Calculated properties

DD-RSH-CAM predicts that Li on Al's site in luzonite Ga3AlAs4 in P-43m (an ordered alloy) (remark: not converged with the cell's size) has a ZPL energy for electron capture by the -1 charge state of 1.58 eV, a lattice relaxation energy for electron capture by the -1 charge state of 0.21 eV, an average phonon energy for electron capture in charge state -1 of 29 meV, a Huang–Rhys factor (lower bound) for electron capture in the -1 charge state of 7.3, a classical barrier for nonradiative electron capture in the -1 charge state of 2.20 eV and an emission peak energy for radiative electron capture in charge state -1 of 1.37 eV.